{"compound": "cobalt aluminide", "space_group": "P6/mmm, no. 191", "method": "PBEsol", "remark": "without LO-TO splitting", "highest optical phonon frequency at Γ [1/cm]": 416}